Simulation summary

Calculations on TaNbMoAl intermetallic in P4mm, #99 with HSE06 yield a theoretical energy band gap of 0.00 eV.
With LDA, we obtain for ZrVAl2 intermetallic in P4/mmm, #123 (on the lattice of TiVAl2) a theoretical energy band gap of 0.00 eV.
Calculations on InCdVBr6 in P312 with LDA yield a theoretical energy band gap of 0.00 eV.
With HSE06, we obtain for the strontium iron oxide SrFe2O6 in P-31m, #162 (on the lattice of SrRu2O6) a theoretical energy band gap of 1.30 eV.
With rVV10, we obtain for the indium gallium aluminum antimonide In3Ga2AlSb6 in Pmm2, #25 a theoretical energy band gap of 0.00 eV.
With HSE06, we obtain for the cobalt gallium germanide Co4Ga3Ge in P4/mmm, #123 (+1% uniaxial strain along [110], other dimensions held) a theoretical energy band gap of 0.00 eV.
With r2SCAN, we obtain for ScNb2Al4 intermetallic in I4/mmm, #139 a theoretical energy band gap of 0.00 eV.
Calculations on the titanium niobium germanide TiNbGe in Ima2, #46 with r2SCAN yield a theoretical energy band gap of 0.00 eV.
With AM05, we obtain for aluminum thiophosphate (AlPS4) in I-4, #82 (-3% biaxial strain in the (001) plane) a theoretical energy band gap of 2.28 eV.
With LDA, we obtain for PtTi4S5Se5 in P3m1, #156 a theoretical energy band gap of 0.00 eV.
Calculations on TiSTe in P-3m1 (-1.5% biaxial strain in the (0001) plane) with TM yield a theoretical energy band gap of 0.00 eV.
With r2SCAN, we obtain for Zr3TiN4 in Pmm2 a theoretical energy band gap of 0.00 eV.
Calculations on AlZnPSe in R3m, #160 with WC yield a theoretical energy band gap of 1.96 eV.
With r²SCAN0, we obtain for Al4NP3 in Amm2 a theoretical energy band gap of 1.40 eV.
Calculations on ordered Rb2Se0.5Te0.5 in R-3m, #166 (-2.4% biaxial strain in the (11-20) plane) with evGW0@r²SCAN yield a theoretical energy band gap of 3.64 eV.
Calculations on ordered MgSe0.25Te0.75 in R3m, #160 (on the lattice of Mg4STe3) with HSE06 yield a theoretical energy band gap of 2.90 eV.
With GW (G0W0 from HSE06), we obtain for Sn2PtS4Se2 in C2/m a theoretical energy band gap of 1.54 eV.
Calculations on Zn3S2Se in P-4m2 with RS-DDH yield a theoretical energy band gap of 3.04 eV.
Calculations on TiNbRuAl5 intermetallic in P4/mmm, #123 with HISS yield a theoretical energy band gap of 0.00 eV.
Calculations on BaPdCdGa intermetallic in R3m, #160 (on the lattice of BaPdInGa) with LDA yield a theoretical energy band gap of 0.00 eV.
With HISS, we obtain for MnGe2I6 in C2/m, #12 (on the lattice of MgGe2I6) a theoretical energy band gap of 3.18 eV.
Calculations on chalcopyrite BeSiP2 with r²SCAN50 yield a theoretical energy band gap of 3.95 eV.
Calculations on the niobium molybdenum silicide NbMoSi in Fmmm, #69 with PBEsol yield a theoretical energy band gap of 0.00 eV.
Calculations on AlIn5As2Sb4 in P3m1, #156 with r²SCANh yield a theoretical energy band gap of 0.29 eV.
Calculations on half-Heusler PtScSb with LAK yield a theoretical energy band gap of 0.87 eV.
With LDA, we obtain for Ga2InP2As in I-4m2, #119 a theoretical energy band gap of 0.74 eV.
Calculations on B2 MnNi in Pm-3m, #221 (+4.5% uniaxial strain along [111]) with HISS yield a theoretical energy band gap of 0.00 eV. In experiments on unstrained MnNi (L1_0, P4/mmm), the band gap is 0 eV (a metal, no gap).
With MS2, we obtain for L12 Cu3Pt (-1.2% biaxial strain in the (001) plane) a theoretical energy band gap of 0.00 eV. In experiments on unstrained Cu3Pt (ordered L1_2, Pm-3m), the band gap is 0 eV (metallic, no gap).
Calculations on the rubidium barium tantalum oxide RbBa2TaO5 in Immm, #71 with GW (G0W0 from HSE06) yield a theoretical energy band gap of 5.07 eV.
Calculations on Li2Tl2STe3 in C2 (+1% biaxial strain in the (001) plane) with TASK yield a theoretical energy band gap of 1.37 eV.
Calculations on carbon dioxide (CO2) in Pnma, #62 (at 3 GPa) with HSE06+D3 yield a theoretical energy band gap of 8.60 eV.
With r²SCAN0+SOC, we obtain for ordered Cs0.5Rb0.5K2TeH in I4/mmm, #139 a theoretical energy band gap of 3.90 eV.